First-principles data

The etch step (*NH)(*O)2SiF + HF(g) + NH3(g) → (*O)2SiF2···*NH2 + NH3(g) (HF adding across the Si-N back bond, with NH3 as the proton's relay; NH in place of one of the site's O neighbours) on α-cristobalite SiO2(101) with 4.9 single silanols per nm² (1.63 nm² cell) was studied in transition-state theory on r2SCAN+rVV10 (remark: this method missed its lab check on barriers; a higher saddle may lie on the way; the products lie above the transition state; the saddle covers only a later part of the step), where its log10 k (k in s⁻¹) at 25 °C, starting from the adsorbed state equals 4.4, its log10 k (k in s⁻¹) at 250 °C, starting from the adsorbed state equals 7.9 and its log10 k (k in s⁻¹) at 600 °C, starting from the adsorbed state equals 9.8.